At the r²SCAN level, tetragonal P42/nmc Hf0.5Zr0.5O2 with Sr substituting 3.12% of the cation sites and charge-compensating vacancies on 1.56% of the O sites (Zr16Hf15SrO63 SQS supercell, one configuration, matched to the polar phase's (001) plane at -3% biaxial strain, own lowest-energy orientation) (remark: the same calculation in r2SCAN+rVV10 missed its lab check; the tetragonal cell has distorted in this method) shows a film energy relative to the polar orthorhombic phase (Pca2_1) film of 13.2 meV per formula unit.
According to RPBE on r2SCAN+rVV10 geometries, a slab of Pca2_1 Hf0.5Zr0.5O2(111) in contact on both sides with the (111) surface of short-circuited iridium electrodes (10 cation layers thick, ordered alloy, fcc Ir strained to match the film, abrupt interfaces, single domain, polarization relative to cubic fluorite) (remark: the same calculation in HSE06 missed its lab check) has an n-type SBH (polarization away from the interface) of 1.92 eV, an EC − EF at the interface that the polarisation points towards of 2.06 eV, a p-type SBH (polarization away from the interface) of 2.20 eV and a p-type Schottky barrier with polarisation pointing towards the interface of 2.06 eV.
According to rev-vdW-DF2, CH3N(CH3)CH2CHN(CH3)CH3 adsorbate on NiAl(100), Al-terminated (remark: this method missed its lab check) has a formation energy relative to CH4(g), NH3(g) and H2(g) of 3.84 eV.
At the r2SCAN on r2SCAN+rVV10 geometries level, a C atom (in a molecule with no bond to the surface; bonded to 3 F and C) of intact adsorbed CF3COOH on Si(100)-(2×1), with one OH and one H on each dimer, and every OH on the same side of the row (coverage 0.85 per nm²) (remark: the surface is metastable, as it has a lower form; at best metastable, as a reacted form is lower; less sure, as electrons probably drifted into a level that the hole pulls down) shows a q_Bader(C) with the core hole (hole charge included) of 0.94 e and a gain in QTAIM electron population of the adsorbate due to the core hole (exaggerates the charge transfer) of 0.09.
At the HSE06 level, a complex of hydrogen in an interstitial position and lanthanum substituting for zirconium in monoclinic ZrO2 (charge +1, spin 1/2, about C1 symmetry, nucleus: O with 1 O at 2.10 Å and 4 Zr at 2.22 to 2.45 Å, 2.1 Å from the atom with the most spin) (remark: a lower, rearranged state exists) shows a p-projected spin magnetization within the atom's PAW sphere of 0.387 electrons.
According to RPBE//r2SCAN+rVV10, the etch step (*Ge)2Ge(OH)2 + H2O(g) + H2O(g) → (*Ge)Ge(OH)3 + *GeH + H2O(g) (H2O breaking the Ge-Ge back bond, with a second H2O as the proton's relay; once the site has reacted with 1 H2O) on Ge(100)-(2×1), with one H on each dimer atom (1.28 nm² cell) (remark: not checked against measurements) has an E(slab with both reactants co-adsorbed) − E(slab) − ΣE(isolated molecules) of -0.40 eV, a ΔE_rxn with reactants and products at infinite separation of 0.66 eV, an energy of the adsorbed products relative to the separated reactants of 0.72 eV and a desorption energy E_des of the volatile product of -0.05 eV.
At the r2SCAN+rVV10 level, polar orthorhombic (Pca21) HfO2 with Y on 12.5% of the cation sites and Mo on 6.25% of the cation sites (stress-free, one quasi-random Hf26Y4Mo2O64 cell, uniform polarization reversal with the polar and spacer layers swapping roles) (remark: another path to the same state is lower) shows a transition-state cell volume normalised by the number of cation sites of 35.95 Å³ and a calculated band gap (at the transition state) of 2.37 eV.
At the HSE06 on r2SCAN+rVV10 geometries level, parallel-stacked bilayer MoSi2N4 (AbBcBbA BcCaCcB) (compressed along the stacking direction at 1 GPa, stacking written bottom first, anions in caps) (remark: not checked against measurements) shows a V_top − V_bottom (mean electrostatic potential at each layer's atoms) of 151.0 mV.
According to HSE06 (relaxed in HSE06), H_O in a-InSnO (In:Sn = 9:1) (per-site values, averaged) (remark: a learned potential made the glass; not checked against measurements) has a H incorporation energy per atom in the vacancy, referenced to H2 gas, charge 0 when empty and +1 when filled, Fermi level at the CBM (negative is favorable) of -0.72 eV and a H incorporation energy per atom in the vacancy, referenced to H2 gas, charge +2 when empty and +1 when filled, Fermi level at the CBM (negative is favorable) of 0.12 eV.
According to r2SCAN+rVV10 on rescaled r2SCAN geometries, P trapped at a vacancy of W in WSi2 (I4/mmm) (P next to 7 Si and 1 W) (remark: not checked against measurements) has a ZPE-uncorrected E_bind(P_i–vacancy) with attraction taken as positive of 4.52 eV and a vacancy trap binding energy for the phosphorus interstitial (attraction positive, r2SCAN ZPVE included) of 4.55 eV.
According to PBE0-D3(BJ)//ωB97X-D3(BJ), the MoF5⁺ + hmds + 2 e⁻ channel of gas-phase electron-impact ionization of MoF5(hmds) (hmds: bis(trimethylsilyl)amido) (remark: not checked against measurements) has a thermodynamic energy threshold E_thr at 0 K of 12.43 eV.
According to BEEF-vdW on rev-vdW-DF2 geometries, an ordered monolayer of the sulfonic acid C12H26O3S (R-SO3H → RSO3* + H*, R = dodecyl, H* on a surface anion) on pristine (110) surface of rutile SnO2 (areal density 4.66 nm⁻², 2-molecule supercell) (remark: not checked against measurements; sensitive to the slab's thickness; not every molecule is bonded to the surface) has a SAM formation energy per molecule vs the unfunctionalized surface and gas-phase precursor (negative if exothermic) of -2.40 eV.
At the HSE06 ΔSCF on r2SCAN+rVV10 geometries level, a surface Hf atom (bonded to 3 F and 4 O, and to O of the adsorbate; 2.7 Å below the adsorbate-free surface's top heavy atom) beside adsorbed atomic O on fluorinated monoclinic HfO2(-111), with 18.3 F per nm² (coverage 0.76 per nm²) (remark: its lab check passed, but had no case like this; the surface is metastable, as it has a lower form; its calibration, in a metal, may not carry over; a bond of the surface opens; less sure for a transition metal in a compound) shows a Hf 4f7/2 binding energy (referenced to the vacuum level of the adsorbate-free surface, calibrated to one measured line) of 24.76 eV.
According to ωB97X-D3(BJ), the gas-phase protolysis RuCl4 + H2O2 → Ru(OOH)Cl3 + HCl (remark: a ground state's spin is unsure) has a Ru–Cl interatomic distance for the bond that reacts in the first reactant of 2.16 Å, a Mayer bond order (MBO) of the reactive Ru–Cl bond in the first reactant of 1.10 and a Hirshfeld charge of Ru in the first reactant of 0.51 e.
According to RPBE//rev-vdW-DF2, the reaction Ru(CO)2* → Ru(CO)* + CO* on Ru/Si-terminated CsCl-type RuSi(110) precovered with 8.2 SiCl per nm² (A = 0.97 nm²) (remark: the layer rearranges into a higher form than its reference, and a lower one may exist; the layer rearranges into a lower form than its reference; the layer has a lower arrangement that the search missed; the barrier may be too high, as the path starts above the reactants' lowest state; the surface itself rearranges; the search may have missed a lower arrangement of the layer; the layer is metastable; no saddle was found on the path) has an energy at the proposed path's maximum minus that of the non-interacting adsorbed products of 3.37 eV.
At the r2SCAN+rVV10 level, the reaction Ga-O + HCl → Ga-Cl + H-O of one molecule with one Ga-O bond in amorphous InGaZnO4 (at one 1.84 Å bond picked as typical, with the attacked Ga bonded to 4 O, and the leaving O to 2 Ga and 1 Zn at angles of 115° and 122° to the bond) (remark: a learned potential made the glass; other bonds change too; the molecule falls apart with no barrier; the attacked bond doesn't fully break; includes a lasting rearrangement of the glass) shows a change in zero-point energy on reaction (from the free molecule and the empty glass) of 0.17 eV.
At the DD-PBE0 on HSE06 geometries level, Ga on Al's site next to Mg on Al's site in alpha-Al2O3 (R-3c) (charge 0, spin 1/2, about C1 symmetry, nucleus: Mg with 6 O at 1.94 to 2.07 Å, part of the defect, 2.02 Å from the atom with the most spin) (remark: the isotropic part lacks core polarization) shows an A_iso(²⁵Mg) of 2.00 MHz and a b(²⁵Mg) = (A∥ − a)/2 of -0.36 MHz.
At the HSE06 level, an O vacancy decorated with NH near the interface of amorphous HfO2 on amorphous InGaZn4O7 (0.2 Å into the a-HfO2 from interface 1) (remark: one site in one model; the passivant doesn't stay bonded at the defect; the defect moves or rebonds away from this site) shows a net spin moment of the cell at charge +6 of 0.00 Bohr magnetons.
At the GGA-PBEsol level, BaSnO3 (Pm-3m, No. 221) (cubic perovskite structure, stretched along [111] with the remaining stresses relaxed to zero) (remark: not checked against measurements; in r2SCAN an instability sets in before the peak) shows an engineering strain corresponding to the ideal tensile strength of 32.5 %.
According to r2SCAN+rVV10, the etch step (*CH2)(*O)2SiF + HF(g) + NH3(g) → (*CH2)(*O)SiF2 + *OH + NH3(g) (HF breaking the Si-O back bond, with NH3 as the proton's relay; CH2 in place of one of the site's O neighbours) on single-silanol-terminated (101) surface of α-cristobalite SiO2 with a hydroxyl density of 4.9 nm⁻² (in-plane cell area of 1.63 nm²) (remark: not checked against measurements; a proton is already shared or passed in the adsorbed state) has an E(slab with both reactants co-adsorbed) − E(slab) − ΣE(isolated molecules) of -1.88 eV.
At the HSE06 level, interstitial hydrogen in amorphous indium hafnium zinc oxide (In:Hf:Zn = 3:1:2) (145-atom model no. 5, EF = E_CBM, chemical potential from ½H2) (remark: a learned potential made the glass; not checked against measurements; includes a lasting rearrangement of the glass) shows an E_form at the most stable site (OH beside 2 trapped e⁻, q = -1) of -0.34 eV.
According to DD-r2SCAN, Cu on Ga's site in zinc-blende GaSb (F-43m) (in its lowest form at each charge) (remark: not checked against measurements) has an Ω_rel for q = -2 with EF at the valence-band maximum of -7.9 Å³, a relaxation volume ΔV_rel of the -2 charge state, Fermi energy at the conduction band edge of -54.4 Å³, a biaxial strain coefficient of the formation energy ((001) plane, tensile strain positive) in charge state -2, Fermi energy at the valence-band maximum of 31 meV/% and a formation energy strain slope, uniaxial tension ∥ [110], q = -2, EF − E_VBM = 0 of 15 meV/%.
At the rev-vdW-DF2 with spin-orbit coupling level, parallel-stacked bilayer MgCl2 (AbC AbC) (site letters run upward through the stack, cations lowercase and anions uppercase) (remark: not checked against measurements) shows an energy of the top of the valence band measured from the vacuum level on the upper side, at 0.21 of the distance from Γ to K of -8.297 eV, a contribution of layer 1 from the bottom to the valence band maximum of 50 %, a contribution of layer 2 from the bottom to the valence band maximum of 50 %, a vacuum-aligned CBM at the Gamma point (top-side vacuum reference) of -2.562 eV, a CBM weight on layer 1 from the bottom of 50 % and a CBM weight on layer 2 from the bottom of 50 %.
According to CCSD(T)//ωB97X-D3(BJ), the gas-phase electron-impact dissociative ionization e + NbF5(PH3) → NbF5⁺ + PH3 + 2e (remark: not checked against measurements) has a thermodynamic energy threshold E_thr at 0 K of 13.80 eV.
According to transition-state theory on RPBE with r2SCAN+rVV10's prefactor, a single Co adatom on Cu(111) with 0.25 ML Zr substituted into the top layer (remark: not checked against measurements; the adatom is metastable, as it's lower once it enters or rearranges the surface; functionals disagree on its spin; the added element's arrangement is assumed) has a hop frequency per pathway in the easiest direction at 25 °C of 6.1e+06 s⁻¹, a hop frequency per pathway in the easiest direction at 100 °C of 9.2e+07 s⁻¹, a hop frequency per pathway in the easiest direction at 250 °C of 2e+09 s⁻¹ and a hop frequency per pathway in the easiest direction at 400 °C of 1.1e+10 s⁻¹.
According to PBEsol on HSE06 geometries, carbon substituting for oxygen in cubic In2O3 (charge +3, spin 1/2, about C1 symmetry, nucleus: In with 5 O at 2.09 to 2.14 Å, 3.64 Å from the atom with the most spin) (remark: this charge is never the stable one) has a CQ(¹¹⁵In) of 212 MHz and a N↑ − N↓ in the atom's Voronoi cell of 0.006 electrons.
According to r2SCAN+rVV10//rev-vdW-DF2, SiH2I adsorbed on an IrSi(011) slab (axes b < a < c), Si-terminated and precovered with 8.3 I per nm² (A = 1.57 nm²) (remark: the same calculation in rev-vdW-DF2 missed its lab check on clean surfaces; the layer rearranges into a higher form than its reference, and a lower one may exist; an adsorbed state may be short-lived) has a formation energy relative to SiH4(g), HI(g) and H2(g) of -0.83 eV and a ΔΔE_ads vs. clean surface (positive = weaker binding) of 2.06 eV.
At the GGA-PBEsol level, fcc Ag symmetric tilt Σ5 (210)/[001] GB with C solute (solute concentration at the boundary of 1 atom/0.75 nm²) (remark: the same calculation in r2SCAN missed its lab check) shows an E_seg at the most stable segregation site, relative to an interstitial site in bulk Ag (negative if bound) of -0.44 eV.
At the HSE06 level, a complex of tantalum substituting for hafnium and scandium substituting for hafnium in HfZrO4 (Pc, No. 7) (polar orthorhombic phase, Hf and Zr in alternate (001) planes, charge -1, spin 1/2, about C1 symmetry, nucleus: O with 2 Zr at 2.13 to 2.20 Å, 1 Sc at 2.15 Å and 1 Ta at 2.20 Å, 2.2 Å from the atom with the most spin) shows a principal component of A(¹⁷O) with the smallest absolute value of 3.47 MHz, an oxygen-17 hyperfine interaction tensor eigenvalue with the middle absolute value of 4.77 MHz, a largest-magnitude principal value of the ¹⁷O hyperfine tensor of -6.68 MHz and a core contribution to the ¹⁷O Fermi contact term of 1.58 MHz.
At the HSE06 + one-dimensional multiphonon theory level, a complex of hydrogen in an interstitial position and a zinc monovacancy in wurtzite ZnO (spin magnetic moments of 2 and 1 μB in charge states +1 and 0, respectively) (remark: the carrier changes its orbital on the way; from an extrapolated curve; such values missed their lab check badly, and real capture can be far faster) shows a direct multiphonon hole capture cross-section at 300 K, charge state 0 of 8.6e-16 cm², a direct multiphonon hole capture cross-section at 150 K, charge state 0 of 3.9e-16 cm², a direct multiphonon hole capture cross-section at 450 K, charge state 0 of 1.2e-15 cm², a hole capture coefficient Cp at 300 K by direct multiphonon capture, initial charge state 0 of 7.7e-09 cm³/s and an activation energy of the hole capture cross section near 300 K for charge state 0 of 0.03 eV.
At the HSE06 level, an O vacancy near the interface of amorphous SiO2 on β-Ga2O3(-201) (1.0 Å into the β-Ga2O3 from interface 1, at a site bonded to 3 Ga + 1 Si) (remark: one site in one model) shows a net spin moment of the cell at charge +1 of 1 Bohr magnetons, a shortest Ga···Ga separation across the vacancy, charge state +1 of 3.12 Å and a Hirshfeld spin population of the most spin-polarized atom, Ga, charge state +1 of 0.28 Bohr magnetons.
At the rev-vdW-DF2 level, the decomposition of SiH2I2* to SiHI2* + H* over silicon-terminated tetragonal MoSi2(112) with preadsorbed chlorine (8.1 atoms/nm²) (A = 1.24 nm²) (remark: this method missed its lab check on clean surfaces' barriers; the surface itself rearranges; the layer has a lower arrangement that the search missed; the layer rearranges into a higher form than its reference, and a lower one may exist; may include a further rebuilding of the surface) shows an ETS − EIS, with the adsorbed reactant as initial state of 2.15 eV.